formula & space group & system & theory & remark & maximum site-projected spin moment [μB] \\
\hline
Ba2LaNbO6 & #12 & iridium at the niobium position (Ir(Nb)), 1 out of 4 & optB88-vdW & doubtful: differences from other cells or methods may come from unequal k-meshes, smearings or other settings & 1.069 \\
YIr2O6 & P-31m & (11-20) surface, 10.4 Å film & DFT (LDA) & not the ground state; doubtful: the cells may differ in a second way, such as a distortion that only some of them made, so their differences needn't come from the stated change & 0.001 \\
MgMn2Cl6 & #12 & nanosheet, layer count 2 & hybrid DFT (HSE06) & not the ground state & 4.612 \\
ZnAg11Nb4S16 & #121 & - & DFT (LDA) & doubtful & 0.000 \\
(001)-oriented scheelite-type erbium orthovanadate surface & - & 8.3 Å slab & DFT (PBEsol) & - & 2.885 \\
(110)-oriented Rb2RhCo2S4 surface & #69 & 4.9 Å slab & DFT (PBEsol) & - & 1.764 \\
(100)-oriented Rb2AgVSe4 surface & #70 & 7.4 Å slab & r²SCAN+rVV10 & - & 2.136 \\
BaCrP2O7 & P-1 & - & LDA+U & - & 3.781 \\